* H-saturated diamond(111) with every topmost C atom capped by one H, etch step (*C)2CH2 → the surface without it + CH2(g) (CH2 leaving; once the site has reacted with 1 H2), lateral cell size: 0.88 nm²: HSE06-D3(BJ)//r2SCAN+rVV10 (remark: r2SCAN+rVV10 missed its lab check on desorption) reaction energy (to the separated products) 4.20 eV
* amorphous Si3N4 with 4.3 NH2 and 4.3 NH per nm², reaction N-H* + SiH3(NiPr2) → N-SiH3* + HNiPr2 (first ligand exchange), computational cell spanning 1.16 nm^2: rev-vdW-DF2//r2SCAN+rVV10 (remark: not checked against measurements; its edge-sharing tetrahedra may be unusually reactive; one patch of a glass that a learned potential made) reaction energy (from the separated reactants to the separated products) -0.49 eV, reaction energy (from the separated reactants to the adsorbed products, before desorption) -0.86 eV, desorption energy of the gaseous product 0.37 eV
* AlBrI2* dissociation to AlI2* + Br* on the (110) face of Al-terminated D0₂₃ (ZrAl3-type) ZrAl3: RPBE//rev-vdW-DF2 (remark: this method puts whole depositions too far uphill) reaction energy (each species adsorbed separately) -0.23 eV
* amorphous SiO2 with 4.1 OH per nm², reaction O-H* + O-Ti(C5Me5)(OMe)2* → (O)2Ti(C5Me5)(OMe)* + MeOH (later ligand exchange; following O-H* + Ti(C5Me5)(OMe)3 → O-Ti(C5Me5)(OMe)2* + MeOH; the grafted Ti is bonded to one O of the surface), 1.45 nm² cell: HSE06-D3(BJ)//r2SCAN+rVV10 (remark: not checked against measurements; may be largely strain; one patch of a glass that a learned potential made) reaction energy (to the separated products) 0.98 eV, reaction energy (to the adsorbed products, before desorption) 1.03 eV, desorption energy of the gaseous product -0.05 eV
* clean surface of amorphous Al2O3, ligand transfer O* + MoF6 → O-MoF5* + F*, which hands F to a top Al atom (originally bonded to 3 O), in-plane supercell area: 1.11 nm2: r2SCAN+rVV10 (remark: not checked against measurements; one patch of a glass that a learned potential made) reaction energy (from the separated reactants to the product) -2.58 eV
* the reaction SiHCl3* → SiCl3* + H* on Si-terminated tetragonal WSi2(112) precovered with 12.9 O per nm², 1.24 nm² cell: RPBE//rev-vdW-DF2 (remark: not checked against measurements; the surface itself rearranges; may include a further rebuilding of the surface) reaction energy (each species adsorbed separately) 0.00 eV
* CH3C(CH)OH* → CH3C(C)OH* + H* on Ir(100): rev-vdW-DF2 (remark: not checked against measurements) reaction energy (each species adsorbed separately) -0.54 eV
* reaction Al(acac)Cl* → AlCl* + acac* on Al-terminated Ni2Al3(10-11), acac: acetylacetonate: RPBE//rev-vdW-DF2 (remark: this method puts whole depositions too far uphill) reaction energy (each species adsorbed separately) 0.04 eV
* reaction CH3OH* → CH3* + OH* on Rh(111) precovered with 1.9 (EtCp) per nm², periodic surface cell of 1.57 square nanometres: rev-vdW-DF2 (remark: not checked against measurements) reaction energy (each species adsorbed separately) -0.13 eV
* amorphous SiOCN with 11% H (modelled as Si40O40N18C10H14), reaction Si-C + CH3OH → Si-OCH3 + H-C of one molecule with one Si-C bond, at one 1.88 Å bond picked as typical, with the attacked Si bonded to 2 O, 1 N and 1 C, and the leaving C to 2 H and 2 Si at angles of 106°, 106° and 129° to the bond: rev-vdW-DF2 on r2SCAN+rVV10 geometries (remark: the same calculation in r2SCAN+rVV10 missed its lab check on reaction energies; the glass is a bond-switching model) reaction energy (from the free gas and the empty glass, negative if favourable) 0.62 eV
* fluorinated bixbyite In2O3(111), with 10.1 F per nm², etch step HBr(g) → Br (on 1 In) + H (on 1 O) (HBr splitting its H-Br bond, starting over In and O), 1.78 nm² cell: r2SCAN+rVV10 (remark: not checked against measurements; the surface has many forms, and lower ones may exist) reaction energy (from the separated reactants to the product) -1.08 eV
* AlH2F* → AlHF* + H* on the Al-terminated NiAl(100) surface: RPBE//rev-vdW-DF2 (remark: this method puts whole depositions too far uphill) reaction energy (each species adsorbed separately) -0.17 eV
* the reaction cyclo[CH(SiH3)CHCHCHCH]* → (Cp)* + SiH3* on Ni/Si-terminated NiSi(010) (axes b < a < c): r2SCAN+rVV10//rev-vdW-DF2 (remark: not checked against measurements; a pose with a barely broken bond is lower) reaction energy (each species adsorbed separately) -0.02 eV
* Ge(100)-(2×1), with one Br on each dimer atom, etch step (*Ge)GeBr3 + HBr(g) → *GeH + GeBr4(g) (HBr breaking the last Ge-Ge back bond; once the site has reacted with 2 Br2), 1.28 nm² cell: rev-vdW-DF2//r2SCAN+rVV10 (remark: not checked against measurements; includes the strain of a crowded layer; may include the relief of strain in an etched pit; other bonds change too) reaction energy (from the separated reactants to the separated products) -1.82 eV, reaction energy (from the separated reactants to the adsorbed products, before desorption) -2.17 eV, desorption energy of the gaseous product 0.35 eV
* hydroxylated monoclinic HfO2(-111), with 2.3 terminal OH and 2.3 bridging OH per nm², reaction O-H* + ZrI4 → O-ZrI3* + HI (first ligand exchange), computational cell spanning 1.31 nm^2: r2SCAN+rVV10 (remark: not checked against measurements) reaction energy (from the separated reactants to the separated products, at the best site found) -1.97 eV
* the reaction SiH3CH3* → CH3* + SiH3* on Si-terminated IrSi(011) (axes b < a < c) precovered with 2.5 CH2CHCH2 per nm², 1.57 nm² cell: optB88-vdW//rev-vdW-DF2 (remark: not checked against measurements; the layer rearranges into a higher form than its reference, and a lower one may exist) reaction energy (each species adsorbed separately) -1.28 eV